Simulation summary

HSE06 (partly with r2SCAN force constants) + T-matrix and Boltzmann transport run on zinc blende Ge0.5Si0.5 (F-43m), Se-on-Ge substitution (SeGe), ordered configuration, +1 charge state, spin moment 1 μB, carrier scattering excluded, defect density 1e20 cm⁻³ (remark: the same calculation in r2SCAN missed its lab check on dopants that give free carriers; leaves out scattering by the defect's spin or reorientation; from a small supercell, whose images affect the defect strongly; the real, disordered material conducts heat much less well) finished: κL reduction at 300 K = 68 %, additional thermal resistivity at 300 K = 16 m K/kW
r2SCAN run on an extra Li atom in amorphous Ti37Al27C36, relaxed from the largest voids, mean over sites (remark: a learned potential made the glass) finished: magnetic moment of Li at rest = 0.0 μB, distance from Li to its nearest neighbor at rest = 2.11 angstrom